We ran GGA-PBEsol on a neutral Zr vacancy in ZrOSe in P4/nmm (24-atom cell) and found that its calculated maximum gap around the Fermi energy is 0.951 eV and its calculated E_LUMO − E_HOMO is 0.000 eV.

We ran HSE06@PBE on V_O^0 (site 4 of 6) in YLa3O6 in P3m1, #156 (periodic cell with 30 atoms) and found that its calculated maximum gap around the Fermi energy is 3.818 eV and its calculated E_LUMO − E_HOMO is 1.571 eV.

We ran GGA-PBEsol on Li_i^0 in B5P3As2 in R3m, #160 (periodic cell with 40 atoms) and found that its calculated maximum gap around the Fermi energy is 0.905 eV and its calculated E_LUMO − E_HOMO is 0.000 eV.

We ran GGA-PBEsol on C_Si in diamond cubic Si (1/32 substitution) and found that its calculated maximum gap around the Fermi energy is 0.395 eV and its calculated E_LUMO − E_HOMO is 0.395 eV. In the lab, undoped Si (diamond, Fd-3m) shows a band gap of 1.11 eV (298 K).

We ran r²SCAN on a sheet of W2MoS3Se3 and found that its calculated maximum gap around the Fermi energy is 1.721 eV and its calculated E_LUMO − E_HOMO is 1.721 eV.

When ZrSc2SrO6 in Pmc2_1, #26 is calculated with HSEsol, the calculated maximum gap around the Fermi energy is 5.185 eV and the calculated E_LUMO − E_HOMO is 5.185 eV.

When Sb_Si in Zn2SiO4-II (1/4 substitution) is calculated with GGA-PBEsol, the calculated maximum gap around the Fermi energy is 1.519 eV and the calculated E_LUMO − E_HOMO is 0.000 eV. In the lab, undoped Zn2SiO4 (willemite, R-3) shows a band gap of 5.4 eV.

We ran GGA-PBEsol on S_P in Zn2Li2PAs in R3m, #160 (+1.2% equibiaxial strain in (0001) ∥ cubic {111}, replacing 1 in every 4) and found that its calculated maximum gap around the Fermi energy is 0.506 eV and its calculated E_LUMO − E_HOMO is 0.000 eV.